Calculated properties

- H-terminated Si(100)-(2×1), one H per dimer atom, after substituting Cl for 1.7 H per nm², 1.18 nm² cell: r²SCAN+rVV10 (remark: from a provisional projection) mean ICOHP of the intact Si–Si back bonds before modification, for surface Si bonded to 1 Cl of the added atoms -5.35 eV, average back-bond ICOHP to Si after surface modification (unbroken bonds, surface Si with 1 added Cl) -5.32 eV